Calculated properties

formula & system & theory & remark & result \\
\hline
Si & nearest-neighbor C_i–H_i pair, charge +1, Cs symmetry, local vibrational mode: the 7th highest of 7, mostly of atoms other than the defect's H and C & DFT (r2SCAN) & - & harmonic wavenumber ν̃ 536 cm⁻¹; ω_harm (¹²C → ¹³C at the defect's C) 534 cm⁻¹ \\
α-cristobalite SiO2(101) with 4.9 single silanols per nm² & band of the bend of OH bonded to Hf and Si (one mode per cell) at the reacting site after the step Hf-O-H* + ZrCl4 → Hf-O-ZrCl3* + HCl (earlier: HfCl4 binds at O-H and loses Cl as HCl, then H2O replaces the grafted group's Cl with OH, releasing HCl (three times)), 1.6 nm² cell & r2SCAN+rVV10 & such values missed their lab check in r2SCAN+rVV10; the product may have lower forms & band position (harmonic approximation) 1113 cm⁻¹; ω_harm (D in place of H) 870 cm⁻¹ \\